Calculated properties

When AgCuHgSnTe4 [I-4, no. 82] (at a pressure of 2 GPa) is calculated with DFT-r2SCAN, the softest optical mode frequency at q = 0 (negative if unstable) is 23.08 cm⁻¹.